Computed values

C10H16N2O9S3 (#2) | r2SCAN+rVV10 shifted to the HSE06 gap | long-wavelength refractive index 1.68 | ε∞ 2.82 | index of refraction n for 589 nm light 1.70 | Δn(λ → ∞) 0.122 | optical anisotropy Δn (589 nm) 0.132 | Abbe number 45
In6S7 (P21/m) | r2SCAN shifted to the HSE06 gap | long-wavelength refractive index 2.90 | ε∞ 8.40 | index of refraction n for 589 nm light 3.29 | Δn(λ → ∞) 0.076 | optical anisotropy Δn (589 nm) 0.233 | threshold energy for direct absorption of 1 per micrometer 1.19 eV
AcNpN3 (#167) | r2SCAN shifted to the HSE06 gap | long-wavelength refractive index 3.16 | ε∞ 10.0 | index of refraction n for 589 nm light 3.84 | Δn(λ → ∞) 0.055 | optical anisotropy Δn (589 nm) 0.071 | threshold energy for direct absorption of 1 per micrometer 2.24 eV
perovskite YRuO3 | r2SCAN shifted to the HSE06 gap | long-wavelength refractive index 2.91 | ε∞ 8.47 | index of refraction n for 589 nm light 4.33 | Δn(λ → ∞) 0.256 | optical anisotropy Δn (589 nm) 0.376 | threshold energy for direct absorption of 1 per micrometer 1.83 eV
LiLa2WO6 (#14) | r2SCAN+U shifted to the HSE06 gap | long-wavelength refractive index 2.25 | ε∞ 5.05 | index of refraction n for 589 nm light 2.43 | Δn(λ → ∞) 0.048 | optical anisotropy Δn (589 nm) 0.205 | threshold energy for direct absorption of 1 per micrometer 1.75 eV
K2NpO4(O2) (C2/m) | r2SCAN shifted to the HSE06 gap | long-wavelength refractive index 1.73 | ε∞ 3.00 | index of refraction n for 589 nm light 1.79 | Δn(λ → ∞) 0.233 | optical anisotropy Δn (589 nm) 0.228 | threshold energy for direct absorption of 1 per micrometer 2.89 eV
Rb2ZrI4Br2 (#139) | r2SCAN+rVV10 shifted to the HSE06 gap | long-wavelength refractive index 2.06 | ε∞ 4.24 | index of refraction n for 589 nm light 2.21 | Δn(λ → ∞) 0.057 | optical anisotropy Δn (589 nm) 0.097 | threshold energy for direct absorption of 1 per micrometer 2.91 eV
BaLa2CoO5 (#71) | r2SCAN+U shifted to the HSE06 gap | long-wavelength refractive index 2.07 | ε∞ 4.27 | index of refraction n for 589 nm light 2.12 | Δn(λ → ∞) 0.037 | optical anisotropy Δn (589 nm) 0.044 | Abbe number 30